With r2SCAN+rVV10, we obtain for the reaction MoOCl4 → MoCl4* + O* at a full inhibitor layer of butanal (bound by butanal → C4H7O* + ½ H2; 5.9 per nm²) on bare Mo(110) (1.54 nm² cell) (remark: not checked against measurements; a product has no bond to the surface, and might desorb) an E(adsorbed products) − E(separated reactants) of -1.98 eV. With optB88-vdW//r2SCAN+rVV10, we obtain for the reaction O-H* + SiH3(NiPr2) → O-SiH2(NiPr2)* + H2 (SiH3(NiPr2) = (diisopropylamino)silane) on SiOCH, modeled as methylated amorphous SiO2 with 2.8 Si-CH3 and 1.4 OH per nm² (1.45 nm² of surface per supercell) (remark: not checked against measurements; one patch of a glass that a learned potential made; the slab may have a lower form) an E(adsorbed products) − E(separated reactants) of -1.87 eV, a net reaction energy with reactants and products at infinite separation of -1.80 eV and a desorption energy of the gaseous by-product of 0.07 eV. Calculations on the reaction RhCp(CO)2* + H* → Rh(CO)2* + CpH* on Rh(111) with RPBE//rev-vdW-DF2 (remark: this method puts whole depositions too far uphill) yield a reaction energy for separately adsorbed reactants and products of 0.29 eV. With r2SCAN+rVV10//rev-vdW-DF2, we obtain for *CH2NC(CH3)NC + *O → *CHNC(CH3)NC + *OH on Ru(0001) (remark: not checked against measurements) a reaction energy for separately adsorbed reactants and products of 0.44 eV. With rev-vdW-DF2, we obtain for *Ir(CH2CHCH2)(CO)3 + *O → *Ir(CH2CHCH2)(CO)2 + *CO2 on Ir(211) (remark: this method puts whole depositions too far uphill) a reaction energy for separately adsorbed reactants and products of -1.17 eV. Calculations on the elementary step CHCHCHCC* + * → CHCHCC* + CH* on Al-terminated Al3Ta(110) with optB88-vdW//rev-vdW-DF2 (remark: not checked against measurements) yield a reaction energy for separately adsorbed reactants and products of 0.44 eV. With RPBE//r2SCAN+rVV10, we obtain for the etch step (*Si)2SiF2 + F2(g) → (*Si)SiF3 + *SiF (F2 breaking the Si-Si back bond; once the site has reacted with 1 HF) on Si(111) capped by a monolayer of H, one on each topmost Si (periodic surface cell, 1.15 nm² in area) (remark: not checked against measurements) a ΔE_rxn (separated reactants → product, most favourable site found) of -6.52 eV. With rev-vdW-DF2 on r2SCAN+rVV10 geometries, we obtain for the reaction B-C + NH3 → B-NH2 + H-C of one molecule with one B-C bond in a-SiBCN (8 at.% H, Si28B24N54C8H10 supercell) (on average for 3 bonds taken as representative) (remark: the same calculation in r2SCAN+rVV10 missed its lab check on reaction energies; the glass is a bond-switching model; this glass's gap and easiest reactions may be those of defects) a ΔE_rxn (vs. free molecule + empty glass, negative = favourable) of -0.06 eV. With RPBE//rev-vdW-DF2, we obtain for the reaction CNH* → CN* + H* on Si-terminated PtSi(011) (axes b < a < c) (remark: not checked against measurements) a reaction energy for separately adsorbed reactants and products of -1.17 eV. With optB88-vdW//rev-vdW-DF2, we obtain for the reaction C2H2* → 2 CH* on Si-terminated tetragonal MoSi2(112) precovered with 7.3 Si per nm² (slab area 1.24 × 10⁻¹⁴ cm² per cell) (remark: not checked against measurements; the surface itself rearranges; the layer rearranges into a lower form than its reference; the search may have missed a lower arrangement of the layer) a reaction energy for separately adsorbed reactants and products of 0.26 eV. Calculations on MoON* → MoN* + O* on the Mo/N-terminated β-Mo2N(001) surface with rev-vdW-DF2 (remark: this method puts whole depositions too far uphill) yield a reaction energy for separately adsorbed reactants and products of 0.82 eV. Calculations on loss of one H atom from adsorbed CH3CC to the surface, forming CH2CC* and H*, on Si-terminated TaSi2(10-12) with r2SCAN+rVV10//rev-vdW-DF2 (remark: not checked against measurements) yield a reaction energy for separately adsorbed reactants and products of 0.44 eV.